First-principles data

- palladium iron oxide PdFeO<sub>2</sub> (R-3m, #166): PBEsol calculated band-gap energy 0.0 eV